Calculated properties

## reaction Ni(CH2CHCH2)(Cp)* → Ni(CH2CHCH)(Cp)* + H* on Al-terminated NiAl(100)
RPBE//rev-vdW-DF2 results
remark: the barrier may be too low, as DFT didn't follow the whole path
barrier height from the adsorbed reactant to the transition state: 0.68 eV
TS energy vs. gas-phase reactant: -1.23 eV

## 4H-silicon carbide, Cl–vacancy complex (ClC–VSi), minimum-energy configuration at every charge state
DD-r2SCAN results
remark: not checked against measurements
ΔV_rel (q = -1, E_F = E_V): 7.9 Å3
ΔV_rel (q = -1, E_F = E_C): 7.5 Å3
dE_f/dε_∥ ((001) biaxial strain, tension positive, charge state -1, E_F = E_VBM): -159 meV/%
lowest slope of formation energy vs. tensile strain among defect orientations, uniaxial stress along [100], charge -1, Fermi level at the valence band maximum: -113 meV/%
formation energy change per unit tensile strain under [100] uniaxial stress, highest value over orientations, q = -1, E_F at the valence band maximum: -38 meV/%

## an SnS-type monolayer of PbGeSSe (Ge and S above, Pb and Se below), in a form with the polar displacement turned along the zigzag axis, on the polar form's lattice
GGA-PBEsol results
remark: not checked against measurements
ΔE vs. the polar structure: 178.48 meV per 4-atom cell

## cubic indium oxide, Y at the In position (YIn), In site with C2 symmetry, charge state +2
r2SCAN meta-GGA results
Y–O interatomic distance (2 closest O neighbours): 2.20 Å
stretching force constant between yttrium and each of its 2 nearest oxygen atoms: 7.3 eV/Å²
yttrium–oxygen separation for the 3rd to 4th closest neighbouring oxygen atoms: 2.22 Å
Y–O stretching force constant for the 3rd to 4th nearest O atoms: 5.8 eV/Å²
d(Y–O) for the 5th–6th nearest O atoms: 2.23 Å
bond-stretching force constant k between Y and its 5th through 6th closest O atoms: 7.1 eV/Å²

## amorphous In-Ga-Zn oxide (In:Ga:Zn = 10:1:1), O atom (bonded to 3 In and 1 Ga; 2.79 Å from the defect) at an O vacancy with one H 2.6 Å away (charge -1; as H on metal; the missing O was bonded to 3 In; the metals nearest to the vacant site are In at 1.9 Å, In at 2.2 Å, In at 2.3 Å, In at 2.9 Å and Zn at 3.2 Å)
r2SCAN meta-GGA results
remark: such values missed their lab check; a learned potential made the glass; it may ionize in a larger cell; metals trap two of the electrons, and in HSE06 such forms are almost never as stable as charge +1
C_Q(¹⁷O): 2.46 MHz
EFG tensor asymmetry: 0.83

## titanium monosilicide (space group Pnma), Y at the Ti position (YTi), chemical-potential range limited by precipitation of the pure elements or by vacancies forming spontaneously, without other compounds as competing phases
optB86b-vdW on r2SCAN geometries results
remark: not checked against measurements
defect formation energy of dissolved Y, Ti-rich chemical potentials, bulk Y reference: 1.00 eV
defect formation energy of dissolved Y, Si-rich chemical potentials, bulk Y reference: -0.54 eV

## F/Nb(110) with 6.5 F atoms nm⁻² adsorbed on the originally clean surface, removal of one surface atom as NbF3(g), 0.92 nm^2 surface supercell
rev-vdW-DF2//r2SCAN+rVV10 results
remark: not checked against measurements; an upper bound
lowest removal energy found among the sites, with any ligands supplied by the surface: 7.40 eV

## Si(110), with one H on each top Si atom, etch step (*Si)(*SiH)Si(OH)2 + H2O(g) + H2O(g) → (*SiH)Si(OH)3 + *SiH + H2O(g) (H2O breaking the Si-Si back bond, with a second H2O as the proton's relay; once the site has reacted with 1 H2O), 1.25 nm² cell
r2SCAN+rVV10 results
remark: its k-points omit Γ, so the gap may be too wide
slab valence band maximum (VBM) including surface states, relative to vacuum, before reaction: -5.18 eV
LUMO level of the slab before the etch step (E_vac = 0): -3.14 eV
vacuum-aligned highest occupied level of the product slab, free of gaseous products: -5.14 eV
lowest unoccupied eigenvalue of the reacted slab, referenced to the vacuum level, with no gas-phase products present: -3.03 eV

## one-electron, one-H⁺ reduction of [WO₂F₂(H₂O)₂] to [WOF₂(OH)(H₂O)₂] in aqueous solution
ωB97M-V/SMD//B3LYP-D4 with 12 explicit outer waters results
remark: the method's mean absolute error on like measurements is 0.19 V
standard potential E° vs. SHE: -0.39 V

## gas-phase ligand exchange Ni(allyl)Cp + SiCl(CH₃)₃ = NiClCp + Si(CH₂CHCH₂)(CH₃)₃
PBE0-D3(BJ)//ωB97X-D3(BJ) results
remark: not checked against measurements; DFT didn't confirm the whole path; part of the path wasn't followed, so the barrier may be higher
Δ‡H at 298 K referenced to the separated reactants (singlet reaction path): 144.1 kJ/mol

## isolated slab with 8 metal-atom layers built from bulk ferroelectric Pca21 Hf₀.₅Zr₀.₅O₂ in the (101) orientation, polar axis c, Hf and Zr in alternate planes, with 1 × (3 O replaced by 2 N) on each face per 37 Å² cell, faces named by its polarization as cut
one-shot HSE06 on r2SCAN+rVV10 orbitals and geometries results
remark: not checked against measurements; the film left that phase as it relaxed, and what it became depends on the search; the k-mesh can miss a band edge
ionisation potential at the positive polar surface: 6.00 eV
ionization energy of the negative polar surface: 5.93 eV
E_ea (positively polarised face): 1.20 eV
E_ea (negatively polarised face): 1.13 eV
theoretical E_g (counting any surface states): 4.80 eV

## an O vacancy near the interface of amorphous Al2O3 on bixbyite In2O3(001), 0.0 Å into the amorphous Al2O3 from interface 2, at a site bonded to 2 Al + 2 In
HSE06 hybrid DFT results
remark: one site in one model
net spin magnetic moment in charge state +1: 1 μ_B
min. Al-In distance across vacancy (charge state +1): 3.57 Å
maximum Hirshfeld spin moment on a single atom (In), charge state +1: 0.41 μ_B

## the gas-phase protolysis MoOCl4 + CH3CH2OH → MoO(CH3CH2O)Cl3 + HCl
transition-state theory with Eckart tunneling on PBE0-D3(BJ)//ωB97X-D3(BJ) results
remark: the same calculation in ωB97M-V missed its lab check on rates
log₁₀ of the rate coefficient in cm³ molecule⁻¹ s⁻¹ at 100 °C in the high-pressure limit: -14.8
log₁₀ of the rate coefficient in cm³ molecule⁻¹ s⁻¹ at 200 °C in the high-pressure limit: -14.8
log₁₀ of the rate coefficient in cm³ molecule⁻¹ s⁻¹ at 300 °C in the high-pressure limit: -14.8
log₁₀ of the rate coefficient in cm³ molecule⁻¹ s⁻¹ at 400 °C in the high-pressure limit: -14.7

## α-Al2O3 (space group R-3c), Y on Al's site next to a vacancy of Al, charge 0, spin 1/2, about C1 symmetry, nucleus: Al with 6 O at 1.86 to 1.97 Å, part of the defect, 3.64 Å from the atom with the most spin
HSE06 hybrid DFT results
remark: a lower, rearranged state exists; the isotropic part lacks core polarization
²⁷Al principal hyperfine constant A_ii (smallest in magnitude): 0.30 MHz
principal ²⁷Al hyperfine coupling of second-largest magnitude: -0.85 MHz
largest-magnitude principal component of A(²⁷Al): -0.87 MHz

## interstitial O in a stack of amorphous HfO2 and amorphous SiO2 between TiN(001) electrodes with 1.7 more O per nm², 9.4 Å from the electrode's outer plane at interface 1 (with the amorphous HfO2) and 2.8 Å from the boundary between the oxides, in the amorphous HfO2, 8.6×10¹³ per cm²
r2SCAN meta-GGA results
remark: one site in one model; includes another atom's leaving its site; the charge is unsure
stable charge state for E_F at the electrode Fermi level: -2 e

## bare Co(0001), surface Co atom (bonded to H and 9 Co, and to C of the adsorbate; 0.1 Å above the adsorbate-free surface's top heavy atom) beside intact adsorbed AlEt3, coverage 1.19 per nm²
r2SCAN ΔSCF on r2SCAN+rVV10 geometries results
remark: its lab check passed, but had no case like this; partly dissociated, with a bond stretched by over 18%; its calibration, in a metal, may not carry over; at best metastable, as a reacted form is lower; about the mean of a spin-split line
binding energy of the Co 2p3/2 photoemission line (zero at the Fermi level, calibrated using one measured line): 778.32 eV

## the reaction CH3NC(CH3)NCH2* → CH3NC(CH3)NCH* + H* on Co/Si-terminated CoSi2(110)
harmonic transition-state theory on RPBE//rev-vdW-DF2 results
log10(k_1/s⁻¹), forward step, T = 200 °C: 3.7
log10(k_1/s⁻¹), forward step, T = 300 °C: 5.4
log10(k_1/s⁻¹), forward step, T = 400 °C: 6.6
log10 of the reverse rate coefficient in s⁻¹ per surface site at 300 °C, for unit coverages of the reacting species: 10.7
log10 of the reactive sticking probability at 300 °C: 0.0

## α-cristobalite SiO2(101) with 4.9 single silanols per nm², reaction O-SbCl2* + Sb(SiMe3)3 → O-SbCl(Sb(SiMe3)2)* + SiMe3Cl (ligand swap with a co-reactant; following O-H* + SbCl3 → O-SbCl2* + HCl; the grafted Sb is bonded to one O of the surface), 1.63 nm² cell
RPBE//r2SCAN+rVV10 results
remark: not checked against measurements
forward reaction barrier from the adsorbed state: 0.76 eV
transition state energy with respect to the isolated reactants: 1.24 eV
reverse barrier from the adsorbed products: 1.28 eV
maximum uphill energy along the full pathway through desorption, from any state to any later one: 1.24 eV

## C₂H₄ on GaN(0001) where each top Ga atom carries either OH (three in four) or H₂O (one in four), non-dissociative adsorption, θ = 0.95 nm⁻²
ωB97M-V//r2SCAN+rVV10 results
remark: not checked against measurements; the slab has an unscreened polarization field; the surface is metastable, as it has a lower form
adsorption energy, negative when adsorption is favourable: -0.27 eV

## titanium carbide (space group Fm3̄m), interstitial Nb (Nbᵢ)
PBEsol on r2SCAN geometries results
remark: not checked against measurements; it pushes an atom of Ti off its site
solution energy of Nb relative to bulk Nb: 8.09 eV

## palladium in place of an tungsten atom in amorphous Ta₄₀W₃₅Si₂₅, averaged over sites
PBEsol on r2SCAN geometries results
remark: not checked against measurements; a learned potential made the glass; only 2 sites gave a value
E_sub with μ_Pd and μ_W set to the bulk elements: -0.64 eV

## amorphous In-Ga-Zn oxide (In:Ga:Zn = 3:2:1), O atom (bonded to 2 In and 1 Ga; 3.29 Å from the defect) at an O vacancy holding one H (charge -1; as H on metal; the missing O was bonded to 3 In; nearest metals In at 1.9 Å, In at 2.0 Å, In at 2.4 Å, In at 3.0 Å and Ga at 3.5 Å)
r2SCAN meta-GGA results
remark: not checked against measurements; a learned potential made the glass; metals trap two of the electrons, and in HSE06 such forms are almost never as stable as charge +1; without the cell's charged background, about 0.2 eV higher per unit of positive charge; with the core hole its sign may differ
initial-state O 1s core-level binding energy shift relative to the O average in the defect-free film: 0.22 eV
initial-state O 1s core-level binding energy shift relative to the same atom in the defect-free structure: 0.14 eV

## Bi₃SbTe₆ (space group R3̄m), interstitial Ru (Ruᵢ), chemically ordered alloy, elemental reservoirs (Δμ_i = 0 for all species)
HSE06 hybrid DFT results
remark: a lower state may be missing; a hybrid suits this metal reservoir poorly; not checked against measurements
formation energy with the Fermi level at midgap: 1.10 eV
stable charge state q at midgap E_F: 2 e
formation energy (charge +2, Fermi level at VBM): 0.39 eV
formation energy (charge +1, Fermi level at VBM): 0.82 eV
formation energy (charge 0, Fermi level at VBM): 1.27 eV

## the reaction AlH3(N(CH3)3)* → AlH2(N(CH3)3)* + H* on Al-terminated Al3Ti(110) precovered with 3.6 N(CH3)2 per nm², 1.4 nm² cell
optB88-vdW//rev-vdW-DF2 results
remark: the same calculation in rev-vdW-DF2 missed its lab check on clean surfaces' barriers; an adsorbed state may be short-lived; it may split as it lands; the layer rearranges into a higher form than its reference, and a lower one may exist
barrier height from the adsorbed reactant to the transition state: 0.56 eV